Within HSE06, a neutral Ba vacancy (V<sub>Ba</sub>) (next to 9 Ba, 1 In and 3 Mg) in intermetallic Ba<sub>6</sub>Mg<sub>2</sub>In (space group Fmmm) (27-atom cell, from the pure elements) (remark: doubtful: it includes the strain energy of another functional's geometry) is found to have a formation energy of 1.54 eV.
Within HSE06+D3(BJ), a neutral Sb vacancy (site 2 of 4) in Bi2Sb4Se4Te5 (space group P1) (30-atom cell, from the pure elements) (remark: doubtful: it includes the strain energy of another functional's geometry) is found to have a formation energy of 2.28 eV.
Zn on the In site (Zn<sub>In</sub>) in intermetallic Y<sub>2</sub>IrIn (space group P4/mmm) (1 in 8) was studied in PBEsol, where its D(E) averaged from about 0.4 eV below to about 0.4 eV above E<sub>F</sub> equals 0.577 states/eV per atom.
Within HISS, Ti<sub>4</sub>Fe<sub>2</sub>Ir<sub>4</sub>Pd<sub>2</sub>ZnGa<sub>3</sub> (space group Fmm2) is found to have a D(E) averaged from about 0.4 eV below to about 0.4 eV above E<sub>F</sub> of 0.282 states/eV per atom, an electron spin polarization in an energy window around E<sub>F</sub> of 24.05 % and a largest on-site spin moment of 2.729 μB.